Calculated properties

| Compound | Symmetry | System | Method | Isotropic ¹⁷O hyperfine coupling a [MHz] | Axial ¹⁷O hyperfine coupling b (A∥ = a + 2b) [MHz] | Quadrupole coupling eQVzz/h of ¹⁷O [MHz] | Field-gradient asymmetry η | Net spin on the atom (in its Voronoi cell) [electrons] | Net s spin on the atom (in its PAW sphere) [electrons] |
|---|---|---|---|---|---|---|---|---|---|
| alpha-quartz SiO$_2$ | - | silver at an interstitial site (Ag$_\text{i}$), charge +2, spin 1/2, about C2 symmetry, nucleus: O with 2 Si at 1.63 to 1.66 Å and 1 Ag at 2.50 Å, 2.5 Å from the atom with the most spin, mean of 2 alike | HSE06 hybrid DFT | -14.7 | -4.69 | -4.99 | 0.83 | 0.024 | 0.002 |
| monoclinic HfO$_2$ | No. 14 | molybdenum at an interstitial site (Mo$_\text{i}$), charge +1, spin 1/2, about C1 symmetry, nucleus: O with 4 Hf at 2.14 to 2.36 Å, 2.82 Å from the atom with the most spin | HSE06 hybrid DFT | -25.8 | -5.85 | 0.64 | 0.60 | 0.049 | 0.003 |